Q: What does harmonic transition-state theory on r2SCAN+rVV10//rev-vdW-DF2 give for the reaction Ru(dmpd)* + O* → Ru* + CH3C(CH2)CHC(CH2)(CH3)O* on Ru(10-15) (dmpd: 2,4-dimethylpentadienyl) (remark: the same calculation in rev-vdW-DF2 missed its lab check on barriers; a much lower path may exist; an earlier saddle may be higher)?
A: The common logarithm of the rate constant of the forward reaction in s⁻¹ per site, at 200 °C and unit coverages is -12.5, the common logarithm of the rate constant of the forward reaction in s⁻¹ per site, at 300 °C and unit coverages is -8.1, the common logarithm of the rate constant of the forward reaction in s⁻¹ per site, at 400 °C and unit coverages is -5.0 and the log₁₀(k_−1/s⁻¹), reverse step, per site with θ = 1 for each reacting adsorbate, T = 300 °C is 7.0.

Q: What does harmonic transition-state theory on optB88-vdW//rev-vdW-DF2 give for *HCOOH + *I → *HCOO + *HI on Mo(111) (remark: the same calculation in rev-vdW-DF2 missed its lab check on barriers)?
A: The common logarithm of the rate constant of the forward reaction in s⁻¹ per site, at 200 °C and unit coverages is -1.7, the common logarithm of the rate constant of the forward reaction in s⁻¹ per site, at 300 °C and unit coverages is 0.9, the common logarithm of the rate constant of the forward reaction in s⁻¹ per site, at 400 °C and unit coverages is 2.6 and the log₁₀(k_−1/s⁻¹), reverse step, per site with θ = 1 for each reacting adsorbate, T = 300 °C is 11.7.

Task: estimate the harmonic transition-state theory on RPBE//rev-vdW-DF2 result for the Langmuir–Hinshelwood step AlH3* + RhCl3* → AlH3Cl* + RhCl2* on Rh(111) (remark: the barrier may be far too high, as the path may not begin at the reactant's lowest pose).
Answer: common logarithm of the rate constant of the forward reaction in s⁻¹ per site, at 200 °C and unit coverages 5.0, common logarithm of the rate constant of the forward reaction in s⁻¹ per site, at 300 °C and unit coverages 6.2, common logarithm of the rate constant of the forward reaction in s⁻¹ per site, at 400 °C and unit coverages 7.0 and log₁₀(k_−1/s⁻¹), reverse step, per site with θ = 1 for each reacting adsorbate, T = 300 °C -4.2

Q: What does harmonic transition-state theory on r2SCAN+rVV10//rev-vdW-DF2 give for the reaction Ir(cyclo[C(CH2)CHCHCHCH])* → Ir* + cyclo[C(CH2)CHCHCHCH]* on Ir(111) (remark: the same calculation in rev-vdW-DF2 missed its lab check on barriers)?
A: The log₁₀ of the forward rate constant k_f (s⁻¹) at 200 °C is 1.4, the log₁₀ of the forward rate constant k_f (s⁻¹) at 300 °C is 3.1, the log₁₀ of the forward rate constant k_f (s⁻¹) at 400 °C is 4.4 and the log₁₀(k_−1/s⁻¹), reverse step, per site with θ = 1 for each reacting adsorbate, T = 300 °C is 4.3.

Q: What does harmonic transition-state theory on rev-vdW-DF2 give for the elementary step SiBr2N(CH3)2* + * → SiBrN(CH3)2* + Br* on tetragonal MoSi2(112) with Si termination (remark: this method missed its lab check on barriers)?
A: The log₁₀ of the forward rate constant k_f (s⁻¹) at 200 °C is 11.6, the log₁₀ of the forward rate constant k_f (s⁻¹) at 300 °C is 11.8, the log₁₀ of the forward rate constant k_f (s⁻¹) at 400 °C is 11.9 and the log₁₀(k_−1/s⁻¹), reverse step, per site with θ = 1 for each reacting adsorbate, T = 300 °C is 9.7.

Q: What does harmonic transition-state theory on rev-vdW-DF2 give for the reaction BH2N(C(CH3)(NCH(CH3)2))(CH(CH3)2)* → iPr-amd* + BH2* on Cu(111) (iPr-amd: N,N'-diisopropylacetamidinate) (remark: this method missed its lab check on barriers)?
A: The log₁₀ of the forward rate constant k_f (s⁻¹) at 200 °C is 1.0, the log₁₀ of the forward rate constant k_f (s⁻¹) at 300 °C is 3.1, the log₁₀ of the forward rate constant k_f (s⁻¹) at 400 °C is 4.6, the log₁₀(k_−1/s⁻¹), reverse step, per site with θ = 1 for each reacting adsorbate, T = 300 °C is 10.9 and the log10 of the reactive sticking coefficient at 300 °C is -7.8.

Task: estimate the harmonic transition-state theory on rev-vdW-DF2 result for the reaction BHF2* → BF2* + H* on W(110) (remark: this method missed its lab check on barriers).
Answer: log₁₀ of the forward rate constant k_f (s⁻¹) at 200 °C 12.0, log₁₀ of the forward rate constant k_f (s⁻¹) at 300 °C 12.3, log₁₀ of the forward rate constant k_f (s⁻¹) at 400 °C 12.5, log₁₀(k_−1/s⁻¹), reverse step, per site with θ = 1 for each reacting adsorbate, T = 300 °C 11.1 and log10 of the reactive sticking coefficient at 300 °C 0.0

Q: What does harmonic transition-state theory on optB88-vdW//rev-vdW-DF2 give for the reaction COH* → OH* + C* on Si-terminated tetragonal WSi2(112) (remark: the same calculation in rev-vdW-DF2 missed its lab check on barriers; the surface itself rearranges)?
A: The log₁₀ of the forward rate constant k_f (s⁻¹) at 200 °C is 3.3, the log₁₀ of the forward rate constant k_f (s⁻¹) at 300 °C is 4.9, the log₁₀ of the forward rate constant k_f (s⁻¹) at 400 °C is 6.1 and the log₁₀(k_−1/s⁻¹), reverse step, per site with θ = 1 for each reacting adsorbate, T = 300 °C is -5.9.

Task: estimate the harmonic transition-state theory on rev-vdW-DF2 result for the reaction CCHCHCC* → CHCHCC* + C* on Al/Ir-terminated IrAl(110) (remark: this method missed its lab check on barriers; the barrier may be too low, as DFT didn't follow the whole path).
Answer: log₁₀ of the forward rate constant k_f (s⁻¹) at 200 °C -6.1, log₁₀ of the forward rate constant k_f (s⁻¹) at 300 °C -2.7, log₁₀ of the forward rate constant k_f (s⁻¹) at 400 °C -0.3 and log₁₀(k_−1/s⁻¹), reverse step, per site with θ = 1 for each reacting adsorbate, T = 300 °C 4.8